[DFT-r2SCAN] Zr2O(PO4)2 in C2/m: net spin moment = 0.00 Bohr magnetons per atom
[DFT-r2SCAN] K2NaNbO2(O2)2 in P2_1: net spin moment = 0.00 Bohr magnetons per atom
[DFT-r2SCAN] Mo3Mn4Al in R-3m: net spin moment = 1.02 Bohr magnetons per atom
[DFT-r2SCAN] BaBeAsH in P4/nmm: net spin moment = 0.00 Bohr magnetons per atom
[DFT-r2SCAN] Cs2BeS2 in Ibam: net spin moment = 0.00 Bohr magnetons per atom
[HSEsol] Sr3BiO3Br3 in P31m: net spin moment = 0.00 Bohr magnetons per atom
[DFT-PBEsol] SrMn2O4 in Ama2: net spin moment = 0.00 Bohr magnetons per atom
[r2SCAN+rVV10] Rb2BaCrBr6 in P-1: net spin moment = 0.00 Bohr magnetons per atom
[rev-vdW-DF2] PBrCl4 in P-43m: net spin moment = 0.00 Bohr magnetons per atom
[DFT-PBE] La3NbO6 in R-3c: net spin moment = 0.00 Bohr magnetons per atom
[DFT-r2SCAN] HfTa3O6 in R-3: net spin moment = 0.00 Bohr magnetons per atom
[DFT-PBE] Ta3MoN4 in P-6m2: net spin moment = 0.00 Bohr magnetons per atom
[DFT-r2SCAN] Co2GaAl4 in Amm2: net spin moment = 0.00 Bohr magnetons per atom
[DFT-PBE] Ag2TeO4 in Fddd: net spin moment = 0.00 Bohr magnetons per atom
[DFT-r2SCAN] TiCoH6 in R-3m: net spin moment = 0.12 Bohr magnetons per atom
[r2SCAN+rVV10] OsTa5Se3 in Pmmn: net spin moment = 0.00 Bohr magnetons per atom
[DFT-r2SCAN] Sr2Mn2CuAs2O2 in I-4m2: net spin moment = 0.01 Bohr magnetons per atom
[DFT-HSE06] Ba2LaO2(AsO4) in Amm2: net spin moment = 0.00 Bohr magnetons per atom
[DFT-PBE] rock-salt NbC in Fm-3m: net spin moment = 0.00 Bohr magnetons per atom
[DFT-r2SCAN] K3ZrBBr10 in R3m: net spin moment = 0.00 Bohr magnetons per atom
[r2SCAN+rVV10] Lu6B14O21Cl18 in P1: net spin moment = 0.00 Bohr magnetons per atom
[DFT-HSE06] Cs3KO2 in R-3m: net spin moment = 0.00 Bohr magnetons per atom
[DFT-PBE] CoO2 in P-3m1: net spin moment = 0.00 Bohr magnetons per atom
[r2SCAN+U] SrLaNiO4 in I4mm (remark: the magnetic order is undecided): net spin moment = 0.14 Bohr magnetons per atom
[r2SCAN+U] Li2NiF5 in P-1: net spin moment = 0.00 Bohr magnetons per atom
[DFT-r2SCAN] Th3Ge2 in P4/mbm: net spin moment = 0.00 Bohr magnetons per atom
[r2SCAN+D4] SbSCl9 in C2/m: net spin moment = 0.00 Bohr magnetons per atom
[r2SCAN+rVV10] scheelite-type NaReO4: net spin moment = 0.00 Bohr magnetons per atom
[DFT-HSE06] CsAuTe2 in Cmcm: net spin moment = 0.00 Bohr magnetons per atom
[r2SCAN+rVV10] As3S6I in P-1: net spin moment = 0.00 Bohr magnetons per atom
[DFT-PBE] ZnNi3O4 in C2/m: net spin moment = 0.25 Bohr magnetons per atom
[DFT-r2SCAN] Sr2Fe2OS2F2 in I4/mmm: net spin moment = 0.00 Bohr magnetons per atom